DFT results

Crystal & Symmetry & System & Method & Remark & Result \\
\hline
SiC (silicon carbide) & P6$_3$mc & one Sn atom replacing one Si atom at the (3,1)-type single Shockley SF on (0001), 4H polytype, Zhdanov numbers counted towards the Si face, charge 0, relative to its hexagonal site in the bulk & PBEsol on rescaled r²SCAN geometries (VASP) & not checked against measurements & site energy at 0.9 Å from the fault center toward the anion face (cubic stacking) 0.041 eV; relative energy of the site with local hexagonal stacking 1.6 Å from the fault midplane on the cation-face side -0.001 eV; relative energy of the site with local hexagonal stacking 4.1 Å from the fault midplane on the cation-face side 0.003 eV \\
Al (aluminum) & Fm-3m & P_Al at the (111) CTB, relative to its site in the bulk & RPBE on rescaled r²SCAN geometries (VASP) & not checked against measurements; a lower structure may be missing & site energy at 0.0 Å from the fault center (hexagonal stacking) -0.052 eV; E$_{seg}$ (cubic stacking, 2.3 Å from the fault midplane) -0.065 eV \\
BAs & F-43m & Sn on B's site at the coherent twin boundary on (111), a rotation twin, charge +1, relative to its site in the bulk on the polar fault's lower-energy side & r²SCAN (VASP) & not checked against measurements; uncertain by about 0.005 eV from the potential step across the fault & site energy at 1.1 Å from the fault center toward the anion face (hexagonal stacking) -0.139 eV; E$_{site}$ at d = 1.7 Å from the fault center (cation-face side, cubic layer) -0.064 eV; site energy at 3.8 Å from the fault center toward the anion face (cubic stacking) 0.015 eV; E$_{site}$ at d = 4.5 Å from the fault center (cation-face side, cubic layer) 0.027 eV; site energy at 6.6 Å from the fault center toward the anion face (cubic stacking) 0.000 eV \\
GaAs (gallium arsenide) & F-43m & Ge_Ga at the (111) CTB, a rotation twin, charge +1, relative to its site in the bulk on the polar fault's lower-energy side & r²SCAN (VASP) & not checked against measurements; uncertain by about 0.005 eV from the potential step across the fault & site energy at 1.2 Å from the fault center toward the anion face (hexagonal stacking) -0.007 eV; E$_{site}$ at d = 2.0 Å from the fault center (cation-face side, cubic layer) -0.008 eV; site energy at 4.5 Å from the fault center toward the anion face (cubic stacking) 0.003 eV; E$_{site}$ at d = 5.3 Å from the fault center (cation-face side, cubic layer) -0.002 eV \\
GaP (gallium phosphide) & F-43m & substitutional Sb on the P sublattice at an anti-phase boundary on (110), after sliding sideways from the ideal structure, charge 0, relative to its site in the bulk & PBEsol on rescaled r²SCAN geometries (VASP) & not checked against measurements; the reference site may not be converged & site energy ΔE with a coordination shell of 1 P and 3 Ga, 1.0 Å from the central plane of the planar defect -0.157 eV; E$_{site}$ at d = 2.9 Å from the fault center (next to 4 Ga) 0.092 eV \\
Si (silicon) & Fd-3m & Ni in an interstitial site at the coherent twin boundary with (111) twin plane, charge 0, relative to its lowest site in the bulk & r²SCAN (VASP) & not checked against measurements & E$_{site}$ at d = 0.0 Å from the fault center (next to 2 Si) -0.347 eV; E$_{site}$ at d = 1.4 Å from the fault center (next to 6 Si) -0.123 eV; E$_{site}$ at d = 3.0 Å from the fault center (next to 6 Si) -0.020 eV; E$_{site}$ at d = 6.4 Å from the fault center (next to 6 Si) 0.002 eV; E$_{site}$ at d = 9.0 Å from the fault center (next to 4 Si) 0.118 eV; E$_{site}$ at d = 9.4 Å from the fault center (next to 6 Si) 0.009 eV \\
Ge (germanium) & Fd-3m & phosphorus replacing germanium at the intrinsic stacking fault on the (111) plane, charge 0, with its carrier, as in a heavily doped crystal, relative to its site in the bulk & PBEsol on rescaled r²SCAN geometries (VASP) & not checked against measurements & site energy at 0.4 Å from the fault center (hexagonal stacking) -0.031 eV; site energy at 2.9 Å from the fault center (hexagonal stacking) -0.016 eV \\
InP (indium phosphide) & F-43m & aluminum replacing indium at the intrinsic stacking fault on the (111) plane, charge 0, relative to its site in the bulk & PBEsol on rescaled r²SCAN geometries (VASP) & not checked against measurements & relative energy of the site with local hexagonal stacking 0.4 Å from the fault midplane on the cation-face side 0.009 eV; site energy at 3.0 Å from the fault center toward the anion face (hexagonal stacking) 0.014 eV; E$_{site}$ at d = 3.9 Å from the fault center (cation-face side, cubic layer) -0.005 eV \\
Cu (copper) & Fm-3m & In solute atom at the (100) surface, unreconstructed, with the step along [011], on the vicinal (9 -1 1) surface with terraces 11.4 Å wide, one In per 7.6 Å of step, relative to In in place of a top-layer Cu atom in the terrace's middle & DFT (PBEsol) & not checked against measurements & E$_{site}$ (solute replacing Cu at the step edge) -0.05 eV; relative energy of the solute on a first-layer Cu lattice site at the base of the step 0.28 eV; site energy as a step-attached adatom (extra Cu atom referenced to the bulk) 0.10 eV; E$_{site}$ (solute adatom on the terrace, μ_Cu = E$_{bulk}$ per atom) 0.46 eV \\
Au (gold) & Fm-3m & Pd_Au at the (111) CTB, relative to its site in the bulk & r²SCAN (VASP) & not checked against measurements & site energy at 0.0 Å from the fault center (hexagonal stacking) 0.037 eV; E$_{seg}$ (cubic stacking, 2.4 Å from the fault midplane) 0.020 eV; E$_{seg}$ (cubic stacking, 4.8 Å from the fault midplane) 0.004 eV \\
Mo (molybdenum) & Im-3m & Ag solute atom at the (110) surface, unreconstructed, with the step along [1-11], on the vicinal (5 4 -1) surface with terraces 11.5 Å wide, one Ag per 8.1 Å of step, relative to Ag in place of a top-layer Mo atom in the terrace's middle & DFT (PBEsol) & not checked against measurements & E$_{site}$ (solute replacing Mo at the step edge) -0.34 eV; relative energy of the solute on a first-layer Mo lattice site at the base of the step 0.83 eV; site energy as a step-attached adatom (extra Mo atom referenced to the bulk) -0.49 eV; E$_{site}$ (solute adatom on the terrace, μ_Mo = E$_{bulk}$ per atom) -0.04 eV \\
AlN (aluminum nitride) & F-43m & cadmium replacing aluminum at the intrinsic stacking fault on the (111) plane, charge -1, relative to its site in the bulk on the polar fault's lower-energy side & PBEsol on rescaled r²SCAN geometries (VASP) & not checked against measurements; uncertain by about 0.02 eV from the potential step across the fault & relative energy of the site with local hexagonal stacking 0.3 Å from the fault midplane on the cation-face side 0.475 eV; site energy at 2.2 Å from the fault center toward the anion face (hexagonal stacking) 0.136 eV; site energy at 4.7 Å from the fault center toward the anion face (cubic stacking) -0.022 eV \\